Simulation summary

Formula & System & Functional & Remark & Log10 of an upper bound on the high-pressure rate constant in s⁻¹ (200 °C) & Log10 of an upper bound on the high-pressure rate constant in s⁻¹ (300 °C) & Log10 of an upper bound on the high-pressure rate constant in s⁻¹ (400 °C) \\
\hline
gas-phase reaction WF3(OH)3 → WF2(OH)3 + F & - & a collision-limit estimate on r²SCAN-D4//PBE0-D3(BJ) & not checked against measurements & -36.0 & -26.6 & -20.1 \\
gas-phase reaction WF3Cl3 → WF3Cl2 + Cl & - & a collision-limit estimate on PBE0-D3(BJ) & not checked against measurements & -11.2 & -6.2 & -2.7 \\
the gas-phase reaction SbH2(NH2) → SbH2 + NH2 & - & a collision-limit estimate on PBE0-D3(BJ) & not checked against measurements & -9.8 & -5.1 & -1.8 \\
the gas-phase reaction ReBr(CO)5 → Re(CO)5 + Br & - & a collision-limit estimate on ωB97M-V//PBE0-D3(BJ) & not checked against measurements & -17.0 & -11.1 & -6.9 \\
gas-phase reaction LaCp2(SH) → LaCp2 + SH & - & a collision-limit estimate on ωB97M-V//PBE0-D3(BJ) & not checked against measurements & -28.3 & -20.5 & -15.0 \\
gas-phase reaction BF → B + F & - & a collision-limit estimate on r²SCAN-D4//PBE0-D3(BJ) & not checked against measurements & -66.6 & -52.2 & -42.0 \\
the gas-phase reaction HfCp2H2 → HfCp2H + H & - & a collision-limit estimate on ωB97M(2)//PBE0-D3(BJ) & not checked against measurements & -17.7 & -11.7 & -7.5 \\
the gas-phase reaction Fe(CO)4(N2) → Fe(CO)3(N2) + CO & - & a collision-limit estimate on ωB97M(2)//PBE0-D3(BJ) & not checked against measurements; far from the other functionals; a ground state's spin is unsure & -3.8 & 0.3 & 3.2 \\
the gas-phase reaction YCl3(PH3) → YCl3 + PH3 & - & a collision-limit estimate on ωB97M(2)//PBE0-D3(BJ) & not checked against measurements & 7.6 & 9.2 & 10.3 \\
gas-phase reaction Cu(acac) → Cu + acac & acac: acetylacetonato & a collision-limit estimate on ωB97M-V//PBE0-D3(BJ) & not checked against measurements & -19.1 & -12.7 & -8.2 \\
gas-phase reaction Ir(triaz)3 → Ir(triaz)2 + triaz & triaz: 1,3-diisopropyltriazenido & a collision-limit estimate on ωB97M-V//PBE0-D3(BJ) & not checked against measurements & -11.1 & -5.2 & -1.1 \\
gas-phase reaction BCl2(Me-amd) → BCl2 + Me-amd & Me-amd: N,N'-dimethylacetamidinato & a collision-limit estimate on ωB97M(2)//PBE0-D3(BJ) & not checked against measurements & -38.4 & -28.3 & -21.1 \\
gas-phase reaction Ni(CO)3(NH3) → Ni(CO)2(NH3) + CO & - & a collision-limit estimate on ωB97M-V//PBE0-D3(BJ) & not checked against measurements; unsure, as CCSD(T) disagrees & 8.4 & 10.2 & 11.4 \\
gas-phase reaction CoCl2(SMe2) → CoCl2 + Me2S & - & a collision-limit estimate on ωB97M-V//PBE0-D3(BJ) & not checked against measurements & 6.8 & 8.5 & 9.7 \\
gas-phase reaction [AlMe2(OAc)]2 → 2 AlMe2(OAc) & - & a collision-limit estimate on ωB97M-V//PBE0-D3(BJ) & not checked against measurements & 5.8 & 8.1 & 9.7 \\
the gas-phase reaction GeMe3(Me-amd) → GeMe2(Me-amd) + Me & Me-amd: N,N'-dimethylacetamidinato & a collision-limit estimate on ωB97M(2)//PBE0-D3(BJ) & not checked against measurements & -18.6 & -12.0 & -7.5 \\